Computed values

Q: What does transition-state theory on rev-vdW-DF2//r²SCAN+rVV10 give for the reaction O-[C4H12NSi]* + MoO2Cl2 → O-MoOCl2(O[C4H12NSi])* at a full inhibitor layer of bis(dimethylamino)dimethylsilane (bound by SiMe2(NMe2)2 + H* → SiC4H12N* + C2H7N; 2.1 per nm²), less one molecule per cell, on amorphous SiO₂ film surface with an areal OH density of 4.1/nm² (1.45 nm² supercell, gas pressure 10 Pa) (remark: not checked against measurements; from a constrained structure, not a true saddle; one patch of a glass that a learned potential made; the reference layer relaxed to a lower form; the slab has a lower form; with estimated vibrations)?
A: The log10 of the first-order rate constant for reaction of the adsorbed species, in s⁻¹, at 400 °C is 0.7.

Q: What does transition-state theory on optB88-vdW//r²SCAN+rVV10 give for the reaction Ta(NtBu)(NMe2)3 → Ta(NtBu)(NMe2)2* + NMe2* (Ta(NtBu)(NMe2)3 = (tert-butylimido)tris(dimethylamido)tantalum) at a full inhibitor layer of aniline (bound by aniline → C6H6N* + ½ H2; 2.0 per nm²) on clean W(110) surface (1.48 nm² supercell, gas pressure 10 Pa) (remark: not checked against measurements; with estimated vibrations)?
A: The log10 of the first-order rate constant for reaction of the adsorbed species, in s⁻¹, at 250 °C is 2.6.

Q: What does transition-state theory on HSE06-D3(BJ)//r²SCAN+rVV10 give for the reaction N-H* + Ge2H6 → N-GeH2(GeH3)* + H2 on a-Si₃N₄ surface bearing 4.3 NH₂ groups and 4.3 NH groups per nm² (1.16 nm² supercell, gas pressure 10 Pa) (remark: r2SCAN+rVV10 missed its lab check on sticking probabilities; its edge-sharing tetrahedra may be unusually reactive; one patch of a glass that a learned potential made; the slab has a lower form; with estimated vibrations)?
A: The log10 of the first-order rate constant for reaction of the adsorbed species, in s⁻¹, at 250 °C is -4.7.

Q: What does transition-state theory on rev-vdW-DF2//r²SCAN+rVV10 give for the reaction O-H* + HfCp(NMe2)3 → O-Hf(NMe2)3* + CpH (HfCp(NMe2)3 = (cyclopentadienyl)tris(dimethylamido)hafnium) on amorphous HfO₂ film surface with an areal OH density of 6.7/nm² (1.19 nm² supercell, gas pressure 10 Pa) (remark: this method missed its lab check on sticking probabilities; a higher saddle may lie on the way; crowded by its periodic images; includes a rearrangement of the surface; one patch of a glass that a learned potential made; other bonds change too; with estimated vibrations)?
A: The log10 of the first-order rate constant for reaction of the adsorbed species, in s⁻¹, at 250 °C is 3.4.

Q: What does transition-state theory on ωB97M-V//r²SCAN+rVV10 give for the reaction O-[C4H12NSi]* + HfCl4 → O-HfCl3* + [C4H12NSi]Cl* at a full inhibitor layer of (dimethylamino)trimethylsilane (bound by SiMe3(NMe2) → SiC4H12N* + CH3*; 0.9 per nm²) on clean amorphous Al₂O₃ (1.11 nm² supercell, gas pressure 10 Pa) (remark: not checked against measurements; from a constrained structure, not a true saddle; one patch of a glass that a learned potential made; with estimated vibrations)?
A: The log10 of the first-order rate constant for reaction of the adsorbed species, in s⁻¹, at 250 °C is -11.2.

Task: estimate the transition-state theory on HSE06-D3(BJ)//r²SCAN+rVV10 result for the reaction N-H* + SiH4 → N-SiH3* + H2 on amorphous Si₂N₂O (1.7 NH₂/nm², 3.4 OH/nm², 3.4 NH/nm²) (1.18 nm² supercell, gas pressure 10 Pa) (remark: r2SCAN+rVV10 missed its lab check on sticking probabilities; its edge-sharing tetrahedra may be unusually reactive; one patch of a glass that a learned potential made; the slab has a lower form; with estimated vibrations).
Answer: log10 of the first-order rate constant for reaction of the adsorbed species, in s⁻¹, at 250 °C -2.9

Q: What does transition-state theory on rev-vdW-DF2//r²SCAN+rVV10 give for the reaction [C5H14NSi]* + AlMe3 → Me* + [C5H14NSi]AlMe2* (AlMe3 = trimethylaluminium) at a full inhibitor layer of (dimethylamino)trimethylsilane (bound by SiMe3(NMe2) → SiC5H14N* + ½ H2; 1.9 per nm²) on clean Ru(0001) surface (1.57 nm² supercell, gas pressure 10 Pa) (remark: not checked against measurements; an unconfirmed saddle; with estimated vibrations)?
A: The log10 of the first-order rate constant for reaction of the adsorbed species, in s⁻¹, at 250 °C is -0.8.

Q: What does transition-state theory on ωB97M-V//r²SCAN+rVV10 give for the reaction [C5H7O2]* + HfCl4 → Cl* + [C5H7O2]HfCl3* at a full inhibitor layer of acetylacetone (enol) (bound by Hacac + OH* → C5H7O2* + H2O; 2.0 per nm²), less one molecule per cell, on amorphous TiO₂ film surface with an areal OH density of 4.1/nm² (1.46 nm² supercell, gas pressure 10 Pa) (remark: not checked against measurements; from a constrained structure, not a true saddle; one patch of a glass that a learned potential made; with estimated vibrations)?
A: The log10 of the first-order rate constant for reaction of the adsorbed species, in s⁻¹, at 250 °C is 6.7.